- MgZn3S4 (space group P3m1): PBEsol (remark: without LO-TO splitting) highest optical phonon frequency at Γ 389 1/cm
- monoclinic ordered MgS0.25Se0.25Te0.5 (space group Pm): LDA energy difference ΔE with respect to the Pmm2 ordered configuration -14.28 meV atom⁻¹
- tetragonal Cs6CoZnCl10 (space group I-42m), -1.6% uniaxial strain along [110]: PBEsol average volume per atom 32.8 Å3/atom
- trigonal In3ScAl2N6 (space group P31m), -2.4% uniaxial strain along [11-20], other dimensions held: PBE (remark: doubtful) static relative permittivity 11.5
- Sc8AlInN10 (space group P4/m): PET-OMat-S (machine-learned potential) average volume per atom 11.4 Å3/atom
- monoclinic ordered Cd0.75Zn0.25S0.25Se0.75 (space group Cm), +3% biaxial strain in the (001) plane: PBEsol mh* (harmonic average over directions) 0.215 m₀, E_strained − E_unstrained 9.217 meV atom⁻¹, direction-averaged in-plane stress σip (positive for tension) 1.972 GPa
- tetragonal ordered Sn0.2Si0.8C (space group I-4m2), +0.75% biaxial strain in the (100) plane: GFN1-xTB (tight binding) electron effective mass 0.45 m₀
- tetragonal ordered Ge0.25Si0.75O2 (space group P-4), +1.6% biaxial strain in the (001) plane: PBEsol calculated E_gap 5.11 eV